{"formula": "ordered Si3.5Ge1.5C2", "sg": "R3m, no. 160", "case": "-2.25% biaxial strain in the (0001) plane", "xc": "DFT (PBE)", "cell length a [Å]": 3.231, "lattice parameter c [Å]": 63.81, "ρ_calc [g/cm3]": 3.993, "⟨d_NN⟩ [Å]": 2.006, "shortest Ge nearest-neighbour distance [Å]": 2.317, "longest Ge–neighbour distance in the first coordination sphere [Å]": 2.427}
{"formula": "MnCoC2O6", "sg": "R-3, no. 148", "xc": "DFT (PBEsol)", "volume per atom [Å3/atom]": 9.5}
{"formula": "ordered In0.5Al0.25Ga0.25S0.25Se0.75", "sg": "P3m1, no. 156", "xc": "PBE+D3(BJ)", "directional harmonic mean hole mass ⟨1/m_h*⟩⁻¹ [m_0]": 0.248}
{"formula": "LaNbO4", "sg": "P-4m2", "xc": "DFT (r2SCAN)", "softest optical mode frequency at q = 0 (negative if unstable) [1/cm]": -238.7}
{"formula": "ScAlO3", "sg": "R3c", "case": "-1.5% biaxial strain in the (0001) plane", "xc": "HSEsol", "theoretical E_g^dir [eV]": 6.873}
{"formula": "Fe3Co2Mn", "sg": "P-3m1, no. 164", "case": "+1% biaxial strain in the (10-10) plane", "xc": "DFT (PBEsol)", "volume per atom [Å3/atom]": 11.1}
{"formula": "Si2GeSn", "sg": "P-4m2", "case": "-2% uniaxial strain along [001]", "xc": "DFT (r2SCAN)", "total energy per atom referenced to zero strain [meV per atom]": 2.964, "uniaxial tensile stress (negative in compression) [GPa]": -1.913}
{"formula": "Hf2TiVO8", "sg": "Cm", "case": "+1.2% biaxial strain in the (001) plane", "xc": "DFT (PBEsol)", "volume per atom [Å3/atom]": 13.3}
{"formula": "Sc2TaAsN4", "sg": "P-6m2", "case": "on the lattice of Sc2TaSbN4", "xc": "PW91", "remark": "doubtful", "average DOS within approximately ±0.2 eV of the Fermi level [states/eV per atom]": 0.111}
{"formula": "SnPbSeTe", "sg": "P4/mmm, no. 123", "case": "-3% uniaxial strain along [001]", "xc": "rev-vdW-DF2", "theoretical band-gap energy [eV]": 0.00}
{"formula": "ZrMo2N3", "sg": "C2/m, no. 12", "xc": "MACE-MPA-0 (machine-learned potential)", "volume per atom [Å3/atom]": 11.2}
{"formula": "AgCrSeTe", "sg": "R3m, no. 160", "case": "+3% biaxial strain in the (0001) plane", "xc": "DFT (PBE)", "average DOS within approximately ±0.2 eV of the Fermi level [states/eV per atom]": 0.479, "average Fermi velocity [10⁵ m/s]": 3.250, "spin polarization near the Fermi level [%]": 99.72, "maximum spin magnetic moment on a single atom [Bohr magnetons]": 2.891}
{"formula": "Ga2NP", "sg": "P-6m2, no. 187", "case": "on the lattice of Al2NP", "xc": "PBE+D3(BJ)", "remark": "doubtful: it relaxed to a cell whose proportions differ from the given one's by over 8%", "average DOS within approximately ±0.2 eV of the Fermi level [states/eV per atom]": 0.055}
{"formula": "V3Fe3Co2", "sg": "P-4m2, no. 115", "xc": "PET-OMat-S (machine-learned potential)", "G_VRH [GPa]": 80.15, "isotropic Young's modulus in the Voigt–Reuss–Hill (VRH) scheme [GPa]": 211.2, "C11 [GPa]": 316.2, "C12 [GPa]": 107.3, "C13 [GPa]": 153.7, "C33 [GPa]": 275.5}
{"formula": "ordered Ge0.5Si2.5N4", "sg": "Pm, no. 6", "case": "-0.75% biaxial strain in the (001) plane", "xc": "HSE06@PBE", "theoretical band-gap energy [eV]": 5.53}
{"formula": "KNaBr3", "sg": "R-3c, no. 167", "xc": "PET-OMat-S (machine-learned potential)", "softest optical mode frequency at q = 0 (negative if unstable) [1/cm]": 20.74}